First-principles data

We ran r2SCAN+U on NaAlCrF6 (space group Imma, No. 74) and found that its magnetic moment at the Cr site is 3.11 Bohr magnetons.
When C10H12CdN10O12 (space group P-1, No. 2) is calculated with r2SCAN+rVV10, the mean Bader basin volume V_Bader of Cd is 14.6 Å^3, the mean Bader basin volume V_Bader of C is 7.0 Å^3, the mean Bader basin volume V_Bader of O is 16.0 Å^3, the mean Bader basin volume V_Bader of N is 11.5 Å^3 and the mean Bader basin volume V_Bader of H is 2.5 Å^3.
We ran r2SCAN+rVV10 on K2ZnGeBr6 (space group R3) and found that its volume per atom is 33.7 A^3/atom.
When Chevrel-phase HgMo6S8 is calculated with DFT (r2SCAN), the Hg-5d N(E_F) per eV per Hg atom is 0.019, the Mo-4d N(E_F) per eV per Mo atom is 0.93 and the S-3p N(E_F) per eV per S atom is 0.28.
We ran DFT (r2SCAN) on La2TiPt4Ge3 (space group P-4m2, No. 115) and found that its electronic density of states at the Fermi level N(E_F) is 0.64 per eV per atom.
When Sr2PtCuGa4 (space group Amm2, No. 38) is calculated with DFT (r2SCAN), the unscreened free-carrier plasma energy ħω_p is 4.39 eV, the smallest principal value of unscreened ħω_p is 3.61 eV, the ħω of the lowest plasmon is 12.53 eV, the −ε_1/ε_2 at 633 nm is 0.53, the solar absorptance at zero transmittance is 39 % and the daylight transmittance of a 10 nm film is 39 %.
We ran r2SCAN+U on MgMn2Sb4O12 (space group P1) and found that its E above hull is 130 meV/atom, its calculated density is 5.41 g/cm^3 and its E_form (SOC) is -1.780 eV/atom.
We ran DFT (r2SCAN) on Zr3Ni2IrAl3 (space group P-62m, No. 189) and found that its interband imaginary permittivity ε″ at 0.5 eV is 64, its interband imaginary permittivity ε″ at 0.75 eV is 35, its interband imaginary permittivity ε″ at 1 eV is 22, its interband imaginary permittivity ε″ at 1.25 eV is 20, its interband imaginary permittivity ε″ at 1.5 eV is 25 and its interband imaginary permittivity ε″ at 2 eV is 28.
When HfNb2C3 (space group P-3m1, No. 164) is calculated with DFT (r2SCAN), the electric field gradient V_zz at Hf is 4.45 ×10²¹ V/m², the η_Q(Hf) is 0.00, the magnitude of the Hf quadrupole coupling constant is 363 MHz, the highest Hf NQR frequency is 77.8 MHz, the electric field gradient V_zz at Nb is -1.15 ×10²¹ V/m² and the η_Q(Nb) is 0.00.
We ran DFT (r2SCAN) on MgNi2Pd8 (space group P-1, No. 2) and found that its magnetic moment at the Ni site is 1.16 Bohr magnetons.
When Ta2TeS3 (space group Imm2) is calculated with r2SCAN+rVV10, the bare plasma frequency ω_pl is 2.34 eV, the root-mean-square Fermi velocity is 2.67 ×10⁵ m/s, the product of resistivity and mean free path is 25.2 ×10⁻¹⁶ Ω m², the plasma frequency along the direction where it is lowest is 0.63 eV, the maximum plasma frequency is 3.04 eV and the best-axis ρλ is 14.3 ×10⁻¹⁶ Ω m².
We ran r2SCAN+rVV10 on Y2ZnSb4 (space group P-4m2, No. 115) and found that its bulk modulus B_0 is 66 GPa.
We ran DFT (r2SCAN) on MnFePt4Ga2 (space group P4/mmm) and found that its logarithmic derivative of the magnetic moment with respect to volume is 0.39 and its incompressibility K is 200 GPa.
We ran DFT (r2SCAN) on Ti3MnRh2Al3 (space group P-62m) and found that its ρλ along the worst axis is 27.1 ×10⁻¹⁶ Ω m².
We ran r2SCAN+U+rVV10 on CsAg2MoCl8 (space group P-1, No. 2) and found that its volume per atom is 26.5 A^3/atom.
When Rb4La3SbS8 (space group R-3m, No. 166) is calculated with r2SCAN+rVV10, the Sb–S nearest-neighbor distance is 2.82 Å, the La–S nearest-neighbor distance is 2.89 Å and the Rb–S nearest-neighbor distance is 3.33 Å.
When Sc2Zn3Al (space group P6_3/mmc, No. 194) is calculated with DFT (r2SCAN), the wavelength of the reflectance dip is 400 nm and the reflectance at the dip is 37 %.
When LiVMoO4Cl (space group P21/m) is calculated with r2SCAN+U, the Néel temperature T_N is 50 K, the magnetic transition temperature from mean-field theory (MFT) is 83 K and the T_CW is -33 K.
We ran DFT (r2SCAN) on Hf3NbZn8 (space group R3m, No. 160) and found that its logarithmic derivative of the magnetic moment with respect to volume is 0.86 and its incompressibility K is 129 GPa.
We ran DFT (r2SCAN) on Cs2CuAsO4 (space group P21/m) and found that its E above hull is 0.0 meV/atom, its cohesive energy E_c is 4.01 eV/atom and its calculated density is 4.59 g/cm^3.
When K3TiCl7 (space group Cm) is calculated with r2SCAN+rVV10, the electric field gradient V_zz at Ti is 2.18 ×10²¹ V/m², the η_Q(Ti) is 0.01, the magnitude of the Ti quadrupole coupling constant is 13.0 MHz and the highest Ti NQR frequency is 2.80 MHz.
We ran DFT (r2SCAN) on ordered AgGa0.25Al1.75 (space group P-3m1, No. 164) and found that its electronic density of states at the Fermi level N(E_F) is 0.29 per eV per atom.
We ran r2SCAN with spin–orbit coupling on BiMg2AlO6 (space group R3, No. 146) and found that its hole-band spin splitting is 10 meV and its magnitude of the conduction-band spin splitting is 0.00 meV.
We ran DFT (r2SCAN) on Ca3Pt2Si4 (space group C2/m, No. 12) and found that its density of states at the Fermi level with spin-orbit coupling is 0.38 per eV per atom and its atomization energy per atom with SOC is 4.74 eV/atom.